Bi2O2Se (space group I4/mmm), +3% biaxial strain in the (100) plane, other dimensions held by r2SCAN (remark: without LO-TO splitting) => highest Γ-point phonon frequency 406 cm⁻¹
rhombohedral CsK2InCl6 (space group R3, #146) by HSE06 => computed energy gap 5.21 eV